DFT results

formation of CH3CH2O* and H* from CH3CH2OH* on the Ru(0001) slab with Cp preadsorbed at a surface density of 1.9 nm⁻², 1.59 nm² cell; optB88-vdW//rev-vdW-DF2 (remark: the same calculation in rev-vdW-DF2 missed its lab check on clean surfaces' barriers); reaction barrier measured from the adsorbed reactant 0.57 eV; reverse activation energy relative to the separately adsorbed products 1.22 eV
the reaction Al(CH3)* → Al* + CH3* on Mo(321); rev-vdW-DF2 (remark: this method missed its lab check); reaction barrier measured from the adsorbed reactant 0.11 eV